Calculated properties

According to LAK on r2SCAN geometries, an O atom (bonded to 1 In and 2 Ga; 3.41 Å from the defect) at interstitial H (charge -1; as H on metal; nearest metals In at 1.7 Å, In at 2.3 Å, Ga at 3.0 Å, In at 3.1 Å and Ga at 3.1 Å) in amorphous In-Ga-O with In:Ga = 1:2 (remark: such values missed their lab check; a learned potential made the glass; usually not the lowest form at this charge) has a ¹⁷O C_Q of 5.67 MHz.
At the r²SCAN level, an O atom (bonded to 1 In, 2 Ga and 1 Zn at 1.95 to 2.18 Å) in amorphous phase of In-Ga-Zn-O with 3:2:1 cation stoichiometry (defect-free quenched configuration #3) (remark: such values missed their lab check; a learned potential made the glass) shows a ¹⁷O C_Q of -3.23 MHz and an EFG asymmetry parameter η of 0.79.
At the HSE06 on r2SCAN geometries level, an O atom (bonded to 3 In and 1 Zn at 1.87 to 2.27 Å) in amorphous phase of In-Ga-Zn-O with 3:1:1 cation stoichiometry (defect-free quenched configuration #7) (remark: such values missed their lab check; a learned potential made the glass) shows a ¹⁷O C_Q of 2.69 MHz.
According to r²SCAN, an O atom (bonded to 1 In and 2 Ga; 3.35 Å from the defect) at an O vacancy (charge 0; the missing O was bonded to 2 In and 1 Ga; nearest metals Ga at 1.6 Å, In at 2.0 Å, In at 2.3 Å, In at 3.6 Å and In at 3.7 Å) in amorphous In-Ga oxide (In:Ga = 1:1) (remark: such values missed their lab check; a learned potential made the glass) has a ¹⁷O C_Q of 5.04 MHz and an EFG asymmetry parameter η of 0.42.
According to r²SCAN, an O atom (bonded to 4 Zn; 3.43 Å from the defect) at an O vacancy with one H 2.9 Å away (charge -1; as H on metal; the missing O was bonded to 1 Ga and 3 Zn; the metals nearest to the vacant site are Zn at 1.7 Å, Ga at 1.7 Å, Zn at 1.7 Å, Zn at 2.6 Å and Zn at 2.9 Å) in amorphous phase of In-Ga-Zn-O with 1:3:6 cation stoichiometry (remark: such values missed their lab check; a learned potential made the glass; metals trap two of the electrons, and in HSE06 such forms are almost never as stable as charge +1; the sign means little, as η is near 1) has a ¹⁷O C_Q of 1.20 MHz and an EFG asymmetry parameter η of 0.93.
At the LAK on r2SCAN geometries level, an O atom (bonded to 3 Ga; 3.02 Å from the defect) at interstitial H (charge -1; as H on metal; nearest metals Ga at 1.5 Å, In at 2.3 Å, Ga at 2.3 Å, Ga at 3.5 Å and Ga at 3.5 Å) in amorphous In-Ga-O with In:Ga = 1:5 (remark: such values missed their lab check; a learned potential made the glass; usually not the lowest form at this charge; includes a lasting rearrangement of the glass) shows a ¹⁷O C_Q of 4.88 MHz.
According to HSE06 on r2SCAN geometries, an O atom (bonded to 3 Ga; 3.56 Å from the defect) at interstitial H (charge -1; as a hydroxyl; nearest metals Ga at 2.5 Å, Ga at 2.5 Å, Ga at 2.8 Å, Ga at 2.9 Å and Ga at 3.1 Å) in amorphous Ga2O3 (remark: such values missed their lab check; a learned potential made the glass; metals trap two of the electrons) has a ¹⁷O C_Q of 6.21 MHz.
According to r²SCAN, an O atom (bonded to 2 In and 2 Zn; to 1 In and 3 Zn without the defect; 2.86 Å from the defect) at an O vacancy (charge 0; the missing O was bonded to 1 In and 3 Zn; nearest metals Zn at 1.3 Å, Zn at 1.5 Å, Zn at 2.1 Å, In at 2.6 Å and In at 3.4 Å) in amorphous In-Zn-O with In:Zn = 1:5 (remark: such values missed their lab check; a learned potential made the glass; includes a lasting rearrangement of the glass) has a ¹⁷O C_Q of 4.89 MHz and an EFG asymmetry parameter η of 0.65.
At the r²SCAN level, an O atom (bonded to 3 In and 1 Ga at 1.98 to 2.53 Å) in amorphous In-Ga oxide (In:Ga = 2:1) (defect-free, quenched sample 3) (remark: such values missed their lab check; a learned potential made the glass) shows a ¹⁷O C_Q of 3.88 MHz and an EFG asymmetry parameter η of 0.27.
According to HSE06 on r2SCAN geometries, an O atom (bonded to 1 In and 3 Zn; 3.18 Å from the defect) at interstitial H (charge +1; as a hydroxyl; nearest metals Zn at 2.3 Å, Zn at 2.5 Å, In at 2.7 Å, In at 2.7 Å and In at 2.7 Å) in amorphous In-Zn-O with In:Zn = 1:2 (remark: such values missed their lab check; a learned potential made the glass) has a ¹⁷O C_Q of -1.04 MHz.
According to HSE06 on r2SCAN geometries, an O atom (bonded to 3 Ga; 3.11 Å from the defect) at interstitial H (charge -1; as a hydroxyl; nearest metals Ga at 2.5 Å, Zn at 2.6 Å, Zn at 2.7 Å, Ga at 2.7 Å and Ga at 3.6 Å) in amorphous Ga-Zn oxide (Ga:Zn = 1:1) (remark: such values missed their lab check; a learned potential made the glass; metals trap two of the electrons; includes a lasting rearrangement of the glass) has a ¹⁷O C_Q of 5.21 MHz.
According to LAK on r2SCAN geometries, an O atom (bonded to 1 In, 1 Ga and 1 Zn; 3.35 Å from the defect) at interstitial H (charge +1; as a hydroxyl; nearest metals In at 2.5 Å, Ga at 2.5 Å, In at 2.6 Å, In at 2.7 Å and Zn at 2.8 Å) in amorphous phase of In-Ga-Zn-O with 3:1:2 cation stoichiometry (remark: such values missed their lab check; a learned potential made the glass) has a ¹⁷O C_Q of 4.38 MHz.
According to HSE06 on r2SCAN geometries, an O atom (bonded to 1 In, 1 Ga and 1 Zn at 1.85 to 2.16 Å) in amorphous phase of In-Ga-Zn-O with 2:1:3 cation stoichiometry (defect-free quenched configuration #5) (remark: such values missed their lab check; a learned potential made the glass) has a ¹⁷O C_Q of 5.23 MHz.
According to r²SCAN, an O atom (bonded to 3 Ga; 2.96 Å from the defect) at an O vacancy with one H 3.8 Å away (charge -1; as H on metal; the missing O was bonded to 2 Ga and 1 Zn; the metals nearest to the vacant site are Zn at 1.7 Å, Ga at 1.8 Å, Zn at 2.1 Å, Zn at 2.4 Å and Zn at 2.8 Å) in amorphous Ga-Zn-O with Ga:Zn = 1:2 (remark: such values missed their lab check; a learned potential made the glass; metals trap two of the electrons, and in HSE06 such forms are almost never as stable as charge +1) has a ¹⁷O C_Q of 6.01 MHz and an EFG asymmetry parameter η of 0.43.
At the LAK on r2SCAN geometries level, an O atom (bonded to 2 In and 1 Zn; 3.03 Å from the defect) at interstitial H (charge -1; as H on metal; nearest metals Zn at 1.6 Å, Zn at 2.4 Å, In at 2.7 Å, In at 3.3 Å and In at 3.4 Å) in amorphous In-Zn-O with In:Zn = 2:1 (remark: such values missed their lab check; a learned potential made the glass; usually not the lowest form at this charge) shows a ¹⁷O C_Q of 4.74 MHz.
At the r²SCAN level, an O atom (bonded to 3 Ga and 1 Zn; 2.94 Å from the defect) at an O vacancy (charge +2; the missing O was bonded to 2 Ga and 1 Zn; nearest metals Ga at 2.3 Å, Zn at 2.4 Å, Ga at 2.6 Å, Ga at 3.5 Å and Ga at 3.6 Å) in amorphous In-Ga-Zn oxide (In:Ga:Zn = 1:4:1) (remark: such values missed their lab check; a learned potential made the glass) shows a ¹⁷O C_Q of 4.44 MHz and an EFG asymmetry parameter η of 0.81.
According to r²SCAN, an O atom (bonded to 2 In and 1 Ga; 3.76 Å from the defect) at an O vacancy with one H 4.2 Å away (charge -1; as H on metal; the missing O was bonded to 2 In and 1 Zn; the metals nearest to the vacant site are In at 1.6 Å, In at 1.8 Å, Zn at 2.2 Å, Zn at 2.6 Å and In at 3.4 Å) in low-density amorphous InGaZnO$_{4}$ (5.24 g/cm³) (remark: such values missed their lab check; a learned potential made the glass; metals trap two of the electrons, and in HSE06 such forms are almost never as stable as charge +1) has a ¹⁷O C_Q of 6.53 MHz and an EFG asymmetry parameter η of 0.36.
According to LAK on r2SCAN geometries, an O atom (bonded to 2 Ga and 1 Zn; 3.92 Å from the defect) at interstitial H (charge -1; as H on metal; nearest metals Zn at 1.7 Å, Zn at 1.7 Å, Ga at 2.6 Å, Ga at 3.0 Å and Zn at 3.6 Å) in amorphous phase of In-Ga-Zn-O with 1:3:2 cation stoichiometry (remark: such values missed their lab check; a learned potential made the glass; usually not the lowest form at this charge) has a ¹⁷O C_Q of 5.15 MHz.
At the LAK on r2SCAN geometries level, an O atom (of a hydroxyl; neighbours Ga at 1.93 Å (which has 4 O), Ga at 2.15 Å (6 O); H at 0.966 Å; 0.97 Å from the defect) at interstitial H (charge -1; as a hydroxyl; nearest metals Ga at 2.5 Å, Ga at 2.7 Å, Ga at 3.1 Å, Ga at 3.3 Å and Ga at 3.3 Å) in amorphous Ga-Zn-O with Ga:Zn = 2:1 (remark: such values missed their lab check; a learned potential made the glass; metals trap two of the electrons; includes a lasting rearrangement of the glass; the sign means little, as η is near 1) shows a ¹⁷O C_Q of -6.86 MHz and an EFG asymmetry parameter η of 0.84.
At the HSE06 on r2SCAN geometries level, an O atom (bonded to 3 Ga; 3.51 Å from the defect) at interstitial H (charge -1; as a hydroxyl; nearest metals Ga at 2.6 Å, Ga at 2.6 Å, Ga at 2.8 Å, Ga at 3.4 Å and Zn at 3.4 Å) in amorphous In-Ga-Zn oxide (In:Ga:Zn = 2:3:1) (remark: such values missed their lab check; a learned potential made the glass; it may ionize in a larger cell; metals trap two of the electrons, and in HSE06 such forms are almost never as stable as charge +1) shows a ¹⁷O C_Q of 3.64 MHz.
According to LAK on r2SCAN geometries, an O atom (bonded to 3 Ga; 3.28 Å from the defect) at interstitial H (charge -1; as a hydroxyl; nearest metals Ga at 2.4 Å, Ga at 2.4 Å, In at 2.8 Å, Ga at 2.9 Å and Ga at 3.0 Å) in amorphous phase of In-Ga-Zn-O with 1:2:1 cation stoichiometry (remark: such values missed their lab check; a learned potential made the glass; it may ionize in a larger cell; metals trap two of the electrons, and in HSE06 such forms are almost never as stable as charge +1; includes a lasting rearrangement of the glass) has a ¹⁷O C_Q of 5.07 MHz.
According to LAK on r2SCAN geometries, an O atom (bonded to 3 In; 3.42 Å from the defect) at interstitial H (charge -1; as a hydroxyl; nearest metals In at 2.6 Å, In at 3.0 Å, In at 3.0 Å, In at 3.3 Å and In at 3.3 Å) in amorphous In-Zn-O with In:Zn = 5:1 (remark: such values missed their lab check; a learned potential made the glass; the structure isn't a minimum in HSE06; it may ionize in a larger cell; metals trap two of the electrons, and in HSE06 such forms are almost never as stable as charge +1; includes a lasting rearrangement of the glass) has a ¹⁷O C_Q of 5.47 MHz.
According to LAK on r2SCAN geometries, an O atom (bonded to 4 Zn; 3.55 Å from the defect) at an O vacancy holding two H (charge 0; as two H on metals; the missing O was bonded to 1 Ga and 3 Zn; nearest metals Ga at 1.6 Å, Zn at 2.1 Å, Zn at 2.2 Å, Zn at 3.0 Å and Zn at 3.5 Å) in amorphous Ga-Zn-O with Ga:Zn = 1:5 (remark: such values missed their lab check; a learned potential made the glass; includes a lasting rearrangement of the glass) has a ¹⁷O C_Q of 3.33 MHz.
At the LAK on r2SCAN geometries level, an O atom (bonded to 1 In, 1 Ga and 2 Zn; 2.88 Å from the defect) at an O vacancy holding two H (charge +2; as one H on metal and a hydroxyl; the missing O was bonded to 1 In, 1 Ga and 2 Zn; nearest metals Zn at 2.0 Å, Zn at 2.0 Å, In at 2.2 Å, Ga at 2.4 Å and Zn at 3.4 Å) in amorphous phase of In-Ga-Zn-O with 1:1:2 cation stoichiometry (remark: such values missed their lab check; a learned potential made the glass) shows a ¹⁷O C_Q of -2.63 MHz.
At the r²SCAN level, an O atom (bonded to 3 In and 1 Zn; 3.85 Å from the defect) at an O vacancy with one H 3.1 Å away (charge -1; as H on metal; the missing O was bonded to 4 In; the metals nearest to the vacant site are In at 1.7 Å, In at 1.9 Å, In at 2.2 Å, In at 3.1 Å and In at 3.7 Å) in amorphous phase of In-Ga-Zn-O with 10:1:1 cation stoichiometry (remark: such values missed their lab check; a learned potential made the glass; it may ionize in a larger cell; metals trap two of the electrons, and in HSE06 such forms are almost never as stable as charge +1) shows a ¹⁷O C_Q of -2.87 MHz and an EFG asymmetry parameter η of 0.06.
At the r²SCAN level, an O atom (bonded to 2 Ga and 1 Zn; 2.85 Å from the defect) at an O vacancy (charge 0; the missing O was bonded to 3 Ga; nearest metals Ga at 1.5 Å, Ga at 1.5 Å, Ga at 2.0 Å, Ga at 3.2 Å and Zn at 3.3 Å) in amorphous Ga-Zn-O with Ga:Zn = 5:1 (remark: such values missed their lab check; a learned potential made the glass) shows a ¹⁷O C_Q of 5.49 MHz and an EFG asymmetry parameter η of 0.82.
According to r²SCAN, an O atom (bonded to 3 In at 2.04 to 2.21 Å) in amorphous In-Ga-O with In:Ga = 3:1 (defect-free quenched configuration #8) (remark: such values missed their lab check; a learned potential made the glass) has a ¹⁷O C_Q of 5.12 MHz and an EFG asymmetry parameter η of 0.49.
At the r²SCAN level, an O atom (bonded to 3 In and 1 Zn; 3.18 Å from the defect) at an O vacancy with one H 2.1 Å away (charge -1; as H on metal; the missing O was bonded to 2 Ga and 1 Zn; the metals nearest to the vacant site are Ga at 1.6 Å, Zn at 1.9 Å, Ga at 1.9 Å, Ga at 2.7 Å and Zn at 3.4 Å) in amorphous phase of In-Ga-Zn-O with 2:1:1 cation stoichiometry (remark: such values missed their lab check; a learned potential made the glass; it may ionize in a larger cell; metals trap two of the electrons, and in HSE06 such forms are almost never as stable as charge +1) shows a ¹⁷O C_Q of -2.82 MHz and an EFG asymmetry parameter η of 0.35.